Computed values

formula & system & theory & remark & IE_v [eV] \\
\hline
gaseous AlI3 & name: aluminium triiodide & r²SCAN-D4//ωB97X-D3(BJ) & this method's mean absolute error is over its lab check's limit & 9.01 \\